Calculated properties

Calculations on C on O's site in hexagonal La2O3 in P-3m1 (net spin 0 μB at charge +6 and 1 μB at charge +5, in a metastable form at charge +6) with HISS (remark: one charge is never the lowest (negative U); an unsure charge correction; the host also self-traps holes; such barriers missed their lab check, and real ones can be far lower) yield a classical capture barrier from the configuration-coordinate curves (hole capture at charge +5) of 0.12 eV and a Marcus capture barrier (hole capture at charge +5) of 0.22 eV.
With HSE06, we obtain for a La substitutional on Ca in cubic CaF2 in #225 (spin state with total moment 1 μB for defect charge 0 and 0 μB for defect charge -1, metastable form of the defect at charge -1) (remark: such barriers missed their lab check, and real ones can be far lower) a classical capture barrier from the configuration-coordinate curves (electron capture at charge 0) of 0.31 eV.